Task: estimate the PBEsol result for ScHf$_3$C$_2$S$_2$ in P3m1.
Answer: density of electronic states g(E) within roughly 0.2 eV on either side of the Fermi level 0.334 states/eV per atom, VRH shear modulus G 128.4 GPa, Young's modulus (Voigt–Reuss–Hill average) 308.8 GPa, elastic stiffness constant C$_{11}$ 328.9 GPa, elastic stiffness constant C$_{12}$ 86.23 GPa and elastic stiffness constant C$_{13}$ 97.95 GPa

Q: What does TPSS give for RhNiSi4 in R-3m?
A: The density of electronic states g(E) within roughly 0.2 eV on either side of the Fermi level is 0.194 states/eV per atom.

Q: What does PBEsol give for Zr$_2$RuSi$_2$ in Immm (uniaxially strained by +0.5% along [001])?
A: The density of electronic states g(E) within roughly 0.2 eV on either side of the Fermi level is 0.567 states/eV per atom, the strain energy is 0.362 meV per atom and the axial stress under uniaxial loading (tensile positive) is 1.407 GPa.

Task: estimate the SCAN result for Cu$_2$STe in P$\bar{4}$m2 (+1.6% (100) biaxial strain).
Answer: density of electronic states g(E) within roughly 0.2 eV on either side of the Fermi level 0.616 states/eV per atom and Fermi velocity averaged over the Fermi surface 4.707 10⁵ m/s

Task: estimate the r2SCAN result for BaNiGe in P4/nmm.
Answer: density of electronic states g(E) within roughly 0.2 eV on either side of the Fermi level 0.683 states/eV per atom, polarization-averaged intraband plasma energy 3.492 eV, in-plane Drude plasma frequency 4.063 eV, ρ$_{0λ}$ averaged over transport directions 19.84 10⁻¹⁶ Ω m² and resistivity–mean free path product in the basal plane 14.86 10⁻¹⁶ Ω m²

Task: estimate the r2SCAN result for YCo$_2$Si$_2$ in I4/mmm.
Answer: density of electronic states g(E) within roughly 0.2 eV on either side of the Fermi level 0.456 states/eV per atom

Q: What does HISS+SOC give for Cu$_3$In$_2$ in C2/m?
A: The density of electronic states g(E) within roughly 0.2 eV on either side of the Fermi level is 0.231 states/eV per atom.

Task: estimate the optB88-vdW result for W$_2$Mo$_2$Ir$_3$Pt in Cmm2.
Answer: density of electronic states g(E) within roughly 0.2 eV on either side of the Fermi level 0.558 states/eV per atom

Q: What does r2SCAN give for TiNi$_5$Al$_4$ in P4/mmm?
A: The density of electronic states g(E) within roughly 0.2 eV on either side of the Fermi level is 0.625 states/eV per atom.

Task: estimate the TPSS result for Ca2Rh3As in R-3m (-0.5% biaxial strain in the (0001) plane).
Answer: density of electronic states g(E) within roughly 0.2 eV on either side of the Fermi level 0.519 states/eV per atom

Task: estimate the PBEsol result for TiW4 in R-3m (on the lattice of TiTa4).
Answer: density of electronic states g(E) within roughly 0.2 eV on either side of the Fermi level 0.572 states/eV per atom

Task: estimate the LAK result for rock salt scandium monoselenide (-1% (001) biaxial strain).
Answer: density of electronic states g(E) within roughly 0.2 eV on either side of the Fermi level 0.613 states/eV per atom, Fermi velocity averaged over the Fermi surface 6.556 10⁵ m/s, strain energy 3.773 meV per atom and mean in-plane stress (negative in compression) -2.364 GPa